First-principles data

Q: What does PBE0-D3(BJ)/SMD//B3LYP-D4 give for In(OH)2(H2O)–AsH2 + H2O (aqueous In–As cleavage, InAs cluster model) (no additional explicit H2O molecules, 1 mol/L etchant, hydrolytic route) (remark: this method missed its lab check; includes the metal's uptake of water; the metal may hold too few waters)?
A: The ΔG of the reactant complex vs. separated reactants (25 °C) is -0.2 kJ/mol, the ΔG_TS1 relative to infinitely separated reactants (transfer of 2 H), 25 °C is 101.6 kJ/mol, the ΔG(intermediate) vs. separated reactants (bond intact, no new ligand on the metal except H2O, 25 °C) is 59.4 kJ/mol and the ΔG of the product complex vs. separated reactants (25 °C) is 72.2 kJ/mol.

Task: estimate the PBEsol on HSE06 geometries result for Tc on Ti's site in tetragonal SrTiO3 (I4/mcm) (charge +2, spin 1/2, about C1 symmetry, nucleus: O with 1 Tc at 1.87 Å, 1 Ti at 2.13 Å and 2 Sr at 2.73 to 2.75 Å, 1.87 Å from the atom with the most spin) (remark: some of the distortion may be the host's own; the sign means little, as η is near 1).
Answer: ¹⁷O quadrupole coupling constant 2.36 MHz

Task: estimate the optB88-vdW//rev-vdW-DF2 result for CH2OH* → HCHO* + H* on the N-terminated ε-TaN(10-11) surface (remark: the same calculation in rev-vdW-DF2 missed its lab check).
Answer: reaction barrier measured from the adsorbed reactant 0.40 eV

Task: estimate the HSE06-D3(BJ)//r²SCAN+rVV10 result for the etch step (*Ge)2(*GeH)Ge• + SF4(g) → (*Ge)2(*GeH)GeF + SF3(g) (the dangling bond taking F from SF4) on (100) germanium with a 2×1 dimer reconstruction and every dimer atom singly H-terminated (periodic slab with a lateral area of 1.28 nm²) (remark: its k-points omit Γ, so the gap may be too wide).
Answer: calculated initial thin-slab band gap including surface states 1.09 eV, pre-reaction highest occupied energy level of the slab with respect to vacuum -5.11 eV, lowest unoccupied level of the slab relative to the vacuum level before reaction -4.02 eV and calculated Eg of the thin slab at the TS, surface states included 1.09 eV

Q: What does LAK on r²SCAN geometries give for an O atom (bonded to 3 In and 1 Zn; 2.70 Å from the defect) at an O vacancy holding one H (charge -1; as H on metal; the missing O was bonded to 4 In; nearest metals In at 2.0 Å, In at 2.2 Å, In at 2.3 Å, In at 2.4 Å and Zn at 3.3 Å) in amorphous In-Zn oxide (In:Zn = 5:1) (remark: such values missed their lab check; a learned potential made the glass; it may ionize in a larger cell; metals trap two of the electrons, and in HSE06 such forms are almost never as stable as charge +1; the sign means little, as η is near 1)?
A: The ¹⁷O NMR quadrupolar coupling parameter C_Q is 1.89 MHz.

Q: What does LAK on r²SCAN geometries give for a Ga atom (bonded to 5 O; 3.64 Å from the defect) (the lower in coupling of 2 such) at interstitial H (charge +1; as a hydroxyl; nearest metals Ga at 2.4 Å, Ga at 2.4 Å, Ga at 2.8 Å, Zn at 2.9 Å and Ga at 3.0 Å) in amorphous In-Ga-Zn-O (In:Ga:Zn = 1:4:1) (remark: such values missed their lab check; a learned potential made the glass)?
A: The gallium-71 quadrupolar coupling C_Q is -18.5 MHz.

Q: What does DFT (PBEsol) give for Ta on Nb's site at the 1/2⟨111⟩ 71° mixed dislocation in Nb (Im-3m) (Burgers vector 1/2⟨111⟩, line along ⟨111⟩, glide plane (110), one defect per 8.5 Å of line)?
A: The Ta nearest-neighbour distance in bulk is 2.84 Å and the q_Löwdin(Ta), bulk is 0.08 e.

Q: What does r²SCAN+rVV10 give for the band of the bend of OH bonded to Si (mixed with the bend of OH bonded to Ru and Si; Si-O stretch of OH bonded to Si; the higher in wavenumber of 2 such; one mode per cell) at the reacting site before the step O-H* + O-Ru(C5H5)* → (O)2Ru* + CpH (earlier: RuCp2 binds at O-H and loses Cp as CpH) on OH-terminated amorphous SiO2 (4.1 OH nm⁻²) (lateral cell size 1.5 nm²) (remark: such values missed their lab check in r2SCAN+rVV10; one small patch, and a learned potential made the glass)?
A: The harmonic normal-mode frequency is 992 cm-1.

Q: What does hybrid DFT (HSE06) give for interstitial O near the interface of SiO2 on Si0.75Ge0.25(110) strained to Si (0.3 Å into the Si0.75Ge0.25 from interface 1, bonded to 2 Si at charge 0, bonded to 2 Si at charge -2) (remark: one site in one model; one charge is only metastable; its rebonding leaves an atom further out short of a bond; this method missed its lab check)?
A: The ε(-1/-2) − E_VBM, a-SiO2 is 4.73 eV and the trap level (-1/-2) below EC of a-SiO2 is 2.74 eV.

Task: estimate the G0W0@ωB97X-D3(BJ)//ωB97X-D3(BJ) result for gaseous SiF2(OtBu) (name: (tert-butoxo)difluorosilicon) (remark: not checked against measurements).
Answer: binding energy of the occupied level numbered 25 from the HOMO, degenerate sets counted once 31.6 eV, binding energy of the occupied level numbered 26 from the HOMO, degenerate sets counted once 37.1 eV and binding energy of the occupied level numbered 27 from the HOMO, degenerate sets counted once 37.6 eV

Q: What does r²SCAN on HSE06 geometries give for the Si–Ti complex (Si_Hf–Ti_Hf) in HfO2 (#29) (charge +1, spin 1/2, about C1 symmetry, nucleus: O with 1 Si at 1.83 Å and 2 Hf at 2.47 to 2.58 Å, with the most spin) (remark: a lower, rearranged state exists; the electron may be partly the host's own; in a test radical the isotropic part was over 25% off the all-electron value)?
A: The a_iso(¹⁷O) is -91.2 MHz and the ¹⁷O anisotropic HFCC A_aniso (A∥ = A_iso + 2A_aniso) is -107 MHz.

Task: estimate the rev-vdW-DF2 result for HCOOH* → CHOH* + O* on acac-precovered Mo(321) (1.8 acac/nm²) (1.67 nm² cell, acac: acetylacetonate) (remark: this method missed its lab check on clean surfaces' barriers; the layer has a lower arrangement that the search missed; the clean surface's cell may differ in width).
Answer: difference in gas-referenced transition-state energy between the covered and clean surfaces (covered − clean) 0.19 eV

Q: What does DFT (r2SCAN) give for a Zn atom (bonded to 4 O; 3.44 Å from the defect) at interstitial H (charge -1; as a hydroxyl; nearest metals In at 2.4 Å, Zn at 2.5 Å, Zn at 2.5 Å, In at 2.6 Å and Zn at 3.4 Å) in amorphous In-Zn mixed oxide with a molar In-to-Zn ratio of 1:2 (remark: not checked against measurements; a learned potential made the glass; it may ionize in a larger cell; metals trap two of the electrons, and in HSE06 such forms are almost never as stable as charge +1; without the cell's charged background, about 0.2 eV higher per unit of positive charge; with the core hole its sign may differ)?
A: The Zn 1s binding energy shift without final-state effects, relative to the Zn average in the defect-free film is -0.08 eV and the initial-state Zn 1s core-level shift (CLS) from the same atom's binding energy in the pristine structure is 0.05 eV.

Task: estimate the HSE06 on r²SCAN geometries result for interstitial zinc at the 30° Shockley partial with an antimony core in AlSb (#216) (Burgers vector 1/6⟨112⟩, line along ⟨110⟩, glide plane (111), core structure: glide set, with its core atoms paired along the line, one defect per 17.5 Å of line) (remark: not checked against measurements).
Answer: most stable charge state at the dislocation core with the Fermi level at mid-gap 0.00 e, lowest-formation-energy charge state in the bulk crystal, EF at midgap 0.00 e, Fermi level above the bulk VBM at which the defect in the bulk changes between charge states +2 and +1 0.38 eV and Fermi level above the bulk VBM at which the defect in the bulk changes between charge states +1 and 0 0.61 eV

Q: What does ωB97X-D3(BJ) give for the gas-phase abstraction ScBr3 + GeH3 → ScBr2 + GeH3Br?
A: The reacting Sc-Br bond length in reactant 1 is 2.41 Å, the Mayer bond order in reactant 1 of the Sc–Br bond involved in the reaction is 1.12 and the atomic charge of Sc in the first reactant from Hirshfeld population analysis is 0.59 e.

Task: estimate the DFT (r2SCAN) result for a Ga atom (with a share of the trapped electrons; neighbours O at 1.87, 1.97 and 2.02 Å; nearest metal Ga at 2.54 Å; 1.78 Å from the defect) at an O vacancy holding one H (charge -1; as H on metal; the missing O was bonded to 2 Ga and 1 Zn; nearest metals Ga at 1.4 Å, Ga at 1.8 Å, Zn at 2.8 Å, Ga at 3.2 Å and Ga at 3.3 Å) in amorphous Ga-Zn mixed oxide with a molar Ga-to-Zn ratio of 5:1 (remark: a learned potential made the glass; metals trap two of the electrons).
Answer: increase in s-electron count within the atomic sphere relative to the same atom without the defect 0.12

Q: What does r²SCAN+rVV10 give for the etch step (*N)2(*NH)SiCl + H2O(g) → (*N)2SiCl(OH)···*NH2 (H2O adding across the Si-N back bond (to *NH)) on β-Si3N4(0001) with a mixed termination of 6.0 NH and 6.0 Cl per nm² (periodic slab with a lateral area of 1.50 nm²) (remark: charges from the smooth valence density)?
A: The Bader charge of the reacting Si atom at the transition state is 3.06 e, the Bader charge of the reacting N atom at the transition state is -1.91 e, the Bader charge of the reacting O atom at the transition state is -1.39 e and the Bader charge of the reacting H atom at the transition state is 0.58 e.

Q: What does r²SCAN+rVV10 give for a surface Al atom (bonded to 3 N and F; 1.8 Å below the adsorbate-free surface's top heavy atom) beside intact adsorbed ZrCl4 on AlN(0001) with 0.75 F per top-layer Al atom (adsorption density 1.00 nm⁻²) (remark: the slab has an unscreened polarization field; a bond of the surface opens)?
A: The min. Al-N bond distance is 1.86 Å, the longest Al-N bond distance is 1.91 Å and the Al–F bond length is 1.92 Å.

Task: estimate the PBEsol on HSE06 geometries result for substitutional Fe on the Y site (Fe_Y) in C-type Y2O3 (charge +1, spin 2, on the Y site with 6 O at a mean 2.28 Å, about Ci symmetry, nucleus: Fe with 6 O at 1.94 to 2.26 Å, part of the defect and with the most spin).
Answer: integrated spin magnetization in the atom's Voronoi volume 3.294 electrons

Q: What does optB88-vdW on rev-vdW-DF2 geometries give for an ordered monolayer of the thiol C11H25NS (R-SH → RS* + H*, R = 11-aminoundecyl, H* on a surface anion) on bare monoclinic ZrO2(-111) (4.51 molecules per nm², 2 per cell) (remark: this kind of calculation missed its lab check; such changes were mostly too negative; protons moved, so the layer isn't quite the equation's product)?
A: The Φ_coated − Φ_uncoated (step in E_vac at zero band bending) is -0.29 eV.

Task: estimate the rev-vdW-DF2 result for the reaction Ir(EtCp)(cod)* → Ir(EtCp)* + cod* on Ir(100) (cod: 1,5-cyclooctadiene) (remark: this method puts whole depositions too far uphill).
Answer: surface reaction energy ΔE, each adsorbate in its own cell -3.47 eV

Task: estimate the r²SCAN+rVV10//rev-vdW-DF2 result for the reaction Ni(acac)2* → Ni(acac)* + acac* on Al/Ni-terminated NiAl(110) precovered with 21.9 Ni per nm² (1.64 nm² cell, acac: acetylacetonate) (remark: the same calculation in rev-vdW-DF2 missed its lab check on clean surfaces' barriers; may include the slab's own magnetism; only an estimate, as no saddle converged).
Answer: transition-state energy referenced to the vapor-phase reactant -3.04 eV

Task: estimate the harmonic transition-state theory on rev-vdW-DF2 result for *SiF3CH3 → *SiF2CH3 + *F on Mo5Si3(110) (Si-terminated) (remark: this method missed its lab check on barriers).
Answer: log10(kf/s⁻¹) at 200 °C 1.4, log10(kf/s⁻¹) at 300 °C 3.1, log10(kf/s⁻¹) at 400 °C 4.4, 300 °C reverse rate constant per site at unit coverages, log10(k/s⁻¹) 2.6 and reactive sticking coefficient at 300 °C (log10) -9.9

Task: estimate the rev-vdW-DF2 result for N in a subsurface interstice of ferromagnetic Co(0001) (least strongly bound atom of the N adlayer (4.2 nm⁻², 2 per cell), lowest-energy site at a depth of up to 2.15 Å, other adatoms remaining on the surface) (remark: this method missed its lab check on pure metals).
Answer: energy relative to the adsorbed state N* 0.85 eV